DFT results

r2SCAN+rVV10 predicts that KAlS₂ (C2/c, #15) has an atomic volume of 26 Å³ per atom.
r2SCAN+rVV10 gives ReNClF₅ (P2₁/m, #11) an atomic volume of 15 Å³ per atom.
r2SCAN gives Cs₂PbGa₃F₁₂ (R-3m, #166) an atomic volume of 16 Å³ per atom.
r2SCAN predicts that Ni₃Rh₂Pt₄ (C2/m, #12) has an atomic volume of 14 Å³ per atom.
r2SCAN predicts that LiCaGe (Pnma, #62) has an atomic volume of 21 Å³ per atom.
r2SCAN+rVV10 gives Ni₂SnTe₂ (P6₃/mmc, #194) an atomic volume of 21 Å³ per atom.
r2SCAN predicts that LaIr₂Al₃ (C2/m, #12) has an atomic volume of 18 Å³ per atom.
r2SCAN+rVV10 predicts that TlUH₂F₈ (P-1, #2) has an atomic volume of 15 Å³ per atom.